DFT results

HSE06-D3(BJ)//r2SCAN+rVV10 run on β-Si3N4(0001) (NH2: 6.0 nm⁻², NH: 6.0 nm⁻²), etch step (*N)2(*NH)Si(OH) + H2O(g) + NH3(g) → (*N)2Si(OH)2···*NH2 + NH3(g) (H2O adding across the Si-N back bond (to *NH), with NH3 as the proton's relay), cell area 1.50 nm² (remark: not checked against measurements; a better way to the gas may need less) finished: E_des of the gaseous product = 0.45 eV
r2SCAN+rVV10 run on hydroxylated (101) face of α-cristobalite (SiO2) bearing 4.9 Q³ silanols per nm², etch step (*NH)Si(CH3)3 + H2O(g) → *NH2 + Si(CH3)3(OH)(g) (H2O breaking the last Si-N back bond), cell area 1.63 nm² (remark: not checked against measurements; a better way to the gas may need less) finished: E_des of the gaseous product = 0.67 eV